Simulation summary

When a freestanding sheet of WMoS₂Se₂ in Pm (2L) is calculated with PBE+D3(BJ) (remark: doubtful), the electron effective mass is 0.76 electron masses. We ran r²SCAN+D3(BJ)-ATM on Nb2Br3Cl5 in P1 and found that its electron effective mass is 2.33 electron masses. We ran DFT-PBEsol on Ag₂TaNbO₆ in R3 and found that its electron effective mass is 0.66 electron masses. We ran PBEsol+D3 on a freestanding sheet of SnSSe in C2/m (2L) (remark: doubtful) and found that its electron effective mass is 0.32 electron masses. We ran DFT-PBEsol on Li4H4SeSO10 in P1 and found that its electron effective mass is 1.11 electron masses. When Zn3CdTeSe2S in Cm is calculated with PBE+D3, the electron effective mass is 0.10 electron masses. When Zr₂N₂ClBr in R3m is calculated with DFT-r2SCAN, the electron effective mass is 0.81 electron masses. When TiSn₂S₆ in C2/m is calculated with AM05 (remark: doubtful: the gap is so narrow that the bands may be inverted), the electron effective mass is 1.25 electron masses.